1. rutile TiO2 with 1 Ge for Ti in 8 formula units, (001) film at 0% biaxial strain, space group C2/m, the ideal rutile cell's axes a ≤ b: PBEsol on r²SCAN+rVV10 geometries (remark: not checked against measurements) mean Born effective charge of O along a -2.95 e, mean Born effective charge of O along b -2.95 e, mean Born effective charge of O along c -3.56 e